Computed values

cubic Zr6InPb [Fm-3m] by DFT-r2SCAN => theoretical density 8.02 g/cm^3, energy above the lowest-energy combination of other phases 15 meV atom⁻¹, cohesive energy 5.18 eV/atom, electronic DOS g(EF) 0.70 per eV per atom